{"compound": "WHf3S4Se4", "space_group": "Cm", "system": "Cm order with 50% unlike pairs", "method": "r2SCAN", "remark": "doubtful: a label or description may not fit the structure that was computed", "electronic DOS in a window of about ±0.4 eV centered on the Fermi energy [states/eV per atom]": 0.379, "ΔE vs. R3m order [meV atom⁻¹]": 1.003}
{"compound": "cubic barium zirconium oxide Ba6ZrO8", "space_group": "Fm-3m", "method": "GW (G₀W₀@HSE06)", "calculated electronic band gap [eV]": 4.35}
{"compound": "rhombohedral lead zinc tin sulfide Pb2ZnSnS4", "space_group": "R-3m", "method": "PET-OMAD-S (machine-learned potential)", "V/N [Å³/atom]": 22.4}
{"compound": "trigonal SnGe5Se5Te", "space_group": "P3m1", "method": "PET-MAD-S 1.6 (machine-learned potential)", "V/N [Å³/atom]": 25.2}